{"formula": "Al1 B2 Ga1 P4", "sg": "Amm2, orthorhombic", "xc": "vdW-DF2", "direction-averaged hole mass mh (harmonic mean) [m0]": 0.277}
{"formula": "Al2 Br2 S1 Se1", "sg": "P-1, triclinic", "xc": "DFT-LDA", "remark": "doubtful: it relaxed to a cell whose proportions differ from the given one's by over 8%", "direction-averaged hole mass mh (harmonic mean) [m0]": 0.790, "Hill shear modulus [GPa]": 10.28, "Young's modulus (Voigt–Reuss–Hill average) [GPa]": 25.90, "ν (Hill average)": 0.259}
{"formula": "At4 Cs1 Fr3", "sg": "Im-3m, cubic", "xc": "SCAN+rVV10", "direction-averaged hole mass mh (harmonic mean) [m0]": 0.829, "mixing enthalpy with respect to Pm-3m FrAt and Pm-3m CsAt [meV per atom]": 0.730}
{"formula": "Al3 As3 Ga2 Sb2", "sg": "Imm2, orthorhombic", "xc": "DFT (PBEsol)", "direction-averaged hole mass mh (harmonic mean) [m0]": 0.140, "Hill shear modulus [GPa]": 35.10, "Young's modulus (Voigt–Reuss–Hill average) [GPa]": 88.69, "ν (Hill average)": 0.263, "Vickers hardness predicted by an empirical model [GPa]": 5.301}
{"formula": "Ge1 Mg6 O8", "sg": "Fm-3m, cubic", "xc": "mBJ", "remark": "doubtful", "direction-averaged hole mass mh (harmonic mean) [m0]": 1.570}
{"formula": "Au1 K1 P1 Rb1", "sg": "Ama2, orthorhombic", "xc": "HSE06 hybrid DFT", "remark": "doubtful", "direction-averaged hole mass mh (harmonic mean) [m0]": 1.698}
{"formula": "Mg3Sb2O8", "sg": "R-3m", "xc": "r2SCAN meta-GGA", "remark": "doubtful", "direction-averaged hole mass mh (harmonic mean) [m0]": 0.997}
{"formula": "Na1 P1 Sr1", "sg": "R-3m, rhombohedral", "xc": "SOGGA", "remark": "doubtful", "direction-averaged hole mass mh (harmonic mean) [m0]": 0.556}